Calculated properties

indium zinc oxide (amorphous, 1 In per 2 Zn), O atom (bonded to 3 In and 1 Zn; 2.42 Å from the defect) at an O vacancy (charge 0; the missing O was bonded to 2 In and 2 Zn; nearest metals In at 1.5 Å, Zn at 1.9 Å, In at 2.6 Å, Zn at 3.0 Å and Zn at 3.0 Å) by DFT (r2SCAN) (remark: not checked against measurements; a learned potential made the glass; with the core hole its sign may differ) -> O 1s binding energy shift in the initial-state approximation, relative to the O mean in the pristine film 0.33 eV, O 1s binding energy shift in the initial-state approximation, relative to the same atom without the defect 0.34 eV
underdense amorphous InGaZnO$_4$ of density 5.24 g/cm³, O atom (bonded to 1 Ga and 2 Zn; 3.89 Å from the defect) at an O vacancy (charge 0; the missing O was bonded to 1 In and 3 Zn; nearest metals Zn at 1.8 Å, In at 1.9 Å, Zn at 2.3 Å and Zn at 2.7 Å) by DFT (r2SCAN) (remark: not checked against measurements; a learned potential made the glass; with the core hole its sign may differ) -> O 1s binding energy shift in the initial-state approximation, relative to the O mean in the pristine film -0.25 eV, O 1s binding energy shift in the initial-state approximation, relative to the same atom without the defect -0.01 eV